Calculated properties

In vacancy near the interface of pseudomorphic In₀.₅Ga₀.₅As on InP(001), d = 3.7 Å from interface 1 into InP, NN: 4 P by HISS (remark: one site in one model; shallow levels aren't counted; the defect moves or rebonds away from this site) -> stable charge state at the VBM of In₀.₅Ga₀.₅As 1 e, charge state with the lowest formation energy for EF at the CBM of In₀.₅Ga₀.₅As -3 e